First-principles data

PBEsol gives wurtzite aluminium nitride (P6₃mc) (cell parameters taken from GaN) a calculated E_g^dir of 3.488 eV. Experiment gives unstrained AlN (2H, P63mc) a band gap of 6.2 eV (direct).
PBE+D3(BJ) predicts that SiO2 (Fd-3m) (+2.4% uniaxial strain along [001]) has a strain energy of 2.408 meV atom⁻¹ and a uniaxial stress σ (positive in tension) of 1.886 GPa.
PET-OMAD-S+D3(BJ) (machine-learned potential) predicts that Ga₃InTeSe₃ (P3m1) has a lowest zone-centre optic mode frequency (negative when imaginary) of 22.33 cm^-1.
PET-OMat-S (machine-learned potential) gives RuMgP₂ (R3m) a lowest zone-centre optic mode frequency (negative when imaginary) of 63.94 cm^-1.
PBE gives ZrHfSi₂O₈ (I4̄) a conduction-band effective mass of 8.05 m_e.
PBEsol predicts that CrWB₈ (C2/m) ((001)-plane biaxial strain: +3.6%) has a density of states N(E) averaged over approximately E_F ± 0.2 eV of 0.135 states/eV per atom.
PBE+D4 predicts that monoclinic GaInO₃ (uniaxial [010] strain of -0.5%) has a strain energy of 0.204 meV atom⁻¹ and a uniaxial stress σ (positive in tension) of -1.070 GPa.
PBEsol predicts that C15 Ir₂La ((001)-plane biaxial strain: -4.5%) has a density of states N(E) averaged over approximately E_F ± 0.2 eV of 0.627 states/eV per atom.
MACE-MPA-0 (machine-learned potential) predicts that Zn₂Cd₂S₃Se (P3m1) has a volume of 24 Å³ per atom.
rigid-ion Morse (force field) predicts that zinc(II) oxide (R3̄m) (cell parameters taken from NiO) has a B_0 of 175 GPa. In experiments on unstrained ZnO (hexagonal, P63mc), the bulk modulus is 143 GPa (polycrystal, 293 K).
PW91 gives Mn₂ScSb₂ (P3̄m1) ((0001)-plane biaxial strain: +1.2%) a magnetic moment per atom of 0.0 μB per atom.
LDA (VWN) gives BiSi₃ (Im3̄m) ((001)-plane biaxial strain: -1%) (remark: doubtful) an average Fermi velocity of 8.901 10⁵ m/s.
PBE gives Sn₂HfPb₃O₉ (Cmmm) (cell parameters taken from Pb₃HfTi₂O₉) a mean NN distance of 2.170 Å and a mean distance between the tin site and the 6 closest atoms of 2.016 Å.
GFN1-xTB (tight binding) predicts that W5S6Se4 (Cm) (-1.6% biaxial strain in the (001) plane) has a hole conductivity effective mass (directional harmonic mean) of 0.632 m_e, a strain energy of 3.883 meV atom⁻¹ and an average in-plane stress (σ_xx + σ_yy)/2 (tensile > 0) of -2.325 GPa.
LDA gives SnGe₃SSe₃ (Pm) (uniaxial [010] strain of +1.2%) a volume of 22 Å³ per atom.
r2SCAN+D3(BJ) gives LuYAl2O6 (Imm2) (remark: doubtful) a hole conductivity effective mass (directional harmonic mean) of 1.062 m_e.
PBEsol gives V₃Al₃As₈ (P6̄) a heat of formation of 0.1 eV/atom.
TPSS predicts that ZnMgO₂ (Cm) (uniaxial [010] strain of +2.4%) has a hole conductivity effective mass (directional harmonic mean) of 1.006 m_e.
PBE gives Pb2TeS (P4/mmm) (+3.6% shear strain between [110] and [001]) a strain energy of 1.947 meV atom⁻¹ and a tangential stress of 0.550 GPa.
PBE gives In₄N₃F₃ (C2) (remark: doubtful) a density of states N(E) averaged over approximately E_F ± 0.2 eV of 0.011 states/eV per atom.
PBE+D3(BJ) gives InBAl₂P₄ (P3m1) a volume of 19 Å³ per atom.
LAK predicts that AlInZn₃O₆ (R3m) has a calculated E_g^dir of 1.935 eV.
optB88-vdW gives L12 FeNi3 (Pm-3m) a magnetic moment per atom of 1.2 μB per atom. As measured, it has a saturation moment per atom of 1.2 μB (Cu3Au type, 0 K, ordered state).
HSE06@PBE gives a 2D sheet of BiSbTe₃ a calculated E_g^dir of 1.425 eV.